Simulation summary

According to r²SCAN, CoIrGe4 in No. 123 has a quadrupole coupling size (Ir) of 104 MHz and a highest NQR line (Ir) of 52.2 MHz.

At the r²SCAN+rVV10 with HSE06 band edges level, the P2_1/c ZnAs2(100)/Pm-3m Sr3BiN(110) interface (remark: this method missed its lab check) shows a valence offset (film less substrate) of -0.62 eV.

At the r²SCAN level, Os-189 Moessbauer spectrometry of Cs3RbOs2O8 in No. 164 shows a quadrupole coupling (Os) of -1.48 mm/s, a field gradient Vzz (Os) of -2.08 ×10²¹ V/m² and a field gradient's asymmetry (Os) of 0.01.

At the r²SCAN+rVV10 level, Cu2InGaTe2Se2 in No. 5 shows a rms displacement at 298 K (Se, a) of 0.105 Å, a rms displacement at 298 K (Se, b) of 0.106 Å and a rms displacement at 298 K (Se, c) of 0.104 Å.

At the r²SCAN level, Y6WBi2 in P-62m shows a mean spins by Hirshfeld partitioning (W) of 0.51 μB.

At the r²SCAN+U level, Sr2La6Cu3IrO16 in No. 12 shows a field gradient Vzz (Ir) of -20.4 ×10²¹ V/m² and a field gradient's asymmetry (Ir) of 0.33.

At the r²SCAN level, BaSrCa2 in Cm shows a states at the Fermi level of 0.60 per eV per atom.

At the r²SCAN level, Ir-193 Moessbauer spectrometry of Fe3IrPt6 in No. 11 shows a quadrupole splitting (Ir) of 0.43 mm/s, a field gradient Vzz (Ir) of 2.59 ×10²¹ V/m² and a field gradient's asymmetry (Ir) of 0.73.

According to r²SCAN, Au-197 Moessbauer spectrometry of Sr3AuGa3Ge2 in No. 189 has a quadrupole splitting (Au) of -0.59 mm/s, a field gradient Vzz (Au) of -5.53 ×10²¹ V/m² and a field gradient's asymmetry (Au) of 0.00.

According to r²SCAN with spin–orbit coupling, MnPt12In3 in No. 123 has a magnetic anisotropy constant of -0.85 MJ/m³ and a magnetic anisotropy energy of -1.4 meV per magnetic atom.

According to r²SCAN, MnAlCr2Se6 in No. 146 has a rms displacement along one axis at 0 K (Mn) of 0.046 Å, a rms displacement along one axis at 0 K (Al) of 0.056 Å, a rms displacement along one axis at 0 K (Cr) of 0.043 Å and a rms displacement along one axis at 0 K (Se) of 0.042 Å.

According to r²SCAN, Cu3ZnF8 in No. 1 has an electron density of states mass of 12 m_e, an effective density of conduction states at 300 K of 1.1e+21 per cm³, a distance to the next conduction band of its spin of 0.01 eV, a hole mass of 15 m_e, a hole density of states mass of 11 m_e and an effective density of valence states at 300 K of 9.6e+20 per cm³.